crystal, space group, case, theory, result
ZrSeTe, P21/m, at 4 GPa, r2SCAN+rVV10, density of states within about 0.2 eV of the Fermi level 0.180 states/eV per atom
ZrCu3S4, P-43m, -, DFT-r2SCAN, density of states within about 0.2 eV of the Fermi level 1.047 states/eV per atom; shear modulus (Hill average) 17.09 GPa; Young's modulus (Hill average) 43.78 GPa; elastic constant C11 78.15 GPa; elastic constant C12 10.87 GPa; elastic constant C44 10.47 GPa